## Sc2S3 in R-3, #148
r2SCAN meta-GGA results
ε(0): 18.8

## ScAu3 in Pmmn, #59
r2SCAN meta-GGA results
free-carrier plasma frequency: 4.8 eV
vF,rms: 0.66 ×10⁶ m/s
N_↑(EF) + N_↓(EF): 0.37 per eV per atom
electron–phonon coupling constant λ: 0.29
electron–phonon transport coupling constant λtr: 0.29
phonon energy at which the cumulative transport electron-phonon coupling reaches half its total: 8.8 meV

## MgInRhO4 in P4122, #91, at T = 600 K
r2SCAN meta-GGA results
cubic-to-harmonic force ratio in percent at classical thermal displacements: 22
4ph percentage of the scattering rate of heat-carrying modes: 6
percent of lattice heat conduction due to interband phonon tunneling: 5

## NiAsO3 in P1, #1
r2SCAN+U and HSE06 results
remark: signs depend on the cell's orientation
piezoelectric strain coefficient d21: 3.5 pC/N
piezoelectric strain coefficient d22: 1.4 pC/N
piezoelectric strain coefficient d23: -4.5 pC/N
piezoelectric strain coefficient d24: -14.0 pC/N
piezoelectric strain coefficient d25: 3.1 pC/N
piezoelectric strain coefficient d26: 8.3 pC/N